PBEsol run on SrRuCoAs2 in I-4m2 finished: density of states N(E) averaged over approximately E_F ± 0.2 eV = 0.433 states/eV per atom, Voigt–Reuss–Hill shear modulus = 44.55 GPa, modulus of elasticity (Hill average) = 114.5 GPa, second-order elastic constant C11 = 184.8 GPa, second-order elastic constant C12 = 71.94 GPa, second-order elastic constant C13 = 61.00 GPa
r2SCAN run on HfAlC2 in P4/mmm, +1.2% [001] uniaxial strain finished: density of states N(E) averaged over approximately E_F ± 0.2 eV = 0.586 states/eV per atom, average Fermi velocity = 4.531 10⁵ m/s, energy difference ΔE with respect to the unstrained lattice = 1.282 meV atom⁻¹, uniaxial normal stress (compression negative) = 3.356 GPa